At the PBEsol level, Ge3C [P3m1] (uniaxially strained by -1.6% along [11-20]) shows a mean transverse normal strain of 0.414 %.
According to PBEsol, barium lead tin oxide (BaPb2Sn3O9) [P4/mmm] (uniaxially strained by +3% along [110]) has a mean transverse normal strain of -0.749 %.
According to PBE, chromium molybdenum nitride (CrMoN2) [P3m1] (uniaxially strained by -1% along [1-100]) has a mean transverse normal strain of 0.238 %.
According to PBEsol, ordered MgSn0.5Ge0.5O3 [R3] (uniaxially strained by -0.8% along [1-100]) has a mean transverse normal strain of 0.231 %.
According to PBE, Hf4ZrC4O [R3m] (uniaxially strained by +1.6% along [1-100]) has a mean transverse normal strain of -0.330 %.
According to PBEsol, NbMoCN [P3m1] (uniaxially strained by +1% along [1-100]) has a mean transverse normal strain of -0.274 %.
At the PBEsol level, InGaNAs [P3m1] (+2.4% uniaxial strain along [11-20]) shows a mean transverse normal strain of -0.716 %.
At the PBE+D3(BJ) level, ordered GaTe0.25Se0.75 [P3m1] (uniaxially strained by +1.5% along [1-100]) shows a mean transverse normal strain of -0.369 %.
According to PBE, BaYbPBr [R3m] (-2.4% uniaxial strain along [0001]) has a mean transverse normal strain of 0.602 %.
According to PBEsol, Bi3Sb2Te5 [R-3m] (-1% uniaxial strain along [0001]) has a mean transverse normal strain of 0.281 %.
At the r2SCAN level, ordered Hf0.25Ti0.75N [R-3m] (uniaxially strained by -1% along [0001]) shows a mean transverse normal strain of 0.267 %.
According to r2SCAN+rVV10, SiC [P-6m2] (-1% uniaxial strain along [1-100]) has a mean transverse normal strain of 0.179 %.